When an O atom (bonded to 2 In, 1 Ga and 1 Zn; 2.61 Å from the defect) at interstitial H (charge -1; as a hydroxyl; nearest metals In at 2.5 Å, In at 2.7 Å, Ga at 2.9 Å, In at 3.0 Å and Ga at 3.0 Å) in low-density amorphous InGaZnO₄ (5.53 g/cm³) is calculated with HSE06 on r2SCAN geometries (remark: such values missed their lab check; a learned potential made the glass; it may ionize in a larger cell; metals trap two of the electrons, and in HSE06 such forms are almost never as stable as charge +1; the sign means little, as η is near 1), the quadrupole coupling C_Q of ¹⁷O is -2.06 MHz.